Calculated properties

zirconium silicate in F-43m, No. 216 by DFT-PBEsol (remark: doubtful) => hole effective mass (harmonic mean over directions) 2.062 m0
Sr2HfLaO6 in Fm-3m by SevenNet-l3i5 (machine-learned potential) => atomic volume 16.9 A^3/atom
AlGaBN3 in P3m1, No. 156 by PET-OMat-S (machine-learned potential) => atomic volume 9.5 A^3/atom
NiAs-type cobalt monoantimonide by DFT-PBEsol => electronic density of states near the Fermi level (within about 0.2 eV) 0.636 states/eV per atom, mean magnitude of the group velocity on the Fermi surface 5.171 10⁵ m/s
Pt6MgSrO8 in Pm-3, No. 200, with the lattice vectors of CaMgPt6O8 by TPSS (remark: doubtful) => electronic density of states near the Fermi level (within about 0.4 eV) 0.217 states/eV per atom
hafnium oxide in P4_2/nmc, No. 137, (001)-plane biaxial strain: +4.5%, cell clamped out of plane by PET-MAD-S 1.6 (machine-learned potential) => ΔE vs. the undeformed cell 81.91 meV/atom, mean in-plane stress (negative in compression) 23.90 GPa
Bi2Te2S in R-3m, No. 166, (0001)-plane biaxial strain: +1.6%, cell clamped out of plane by CHGNet 0.3.0+D3(BJ) (machine-learned potential) => ΔE vs. the undeformed cell 3.315 meV/atom, mean in-plane stress (negative in compression) 0.848 GPa
Ag4ScKO4 in I-4m2, No. 119, pressurized to 20 GPa by DFT (LDA) (remark: doubtful) => hole effective mass (harmonic mean over directions) 1.433 m0